Calculated properties

According to DFT (PBEsol), the hafnium zirconium titanium oxide Hf$_{2}$ZrTiO$_{8}$ (Pm, monoclinic) (+3% [001] uniaxial strain) has a hole effective mass m$_{h}$* harmonically averaged over directions of 2.861 m0, a strain energy of 2.256 meV per atom and a uniaxial tensile stress (negative in compression) of 1.321 GPa.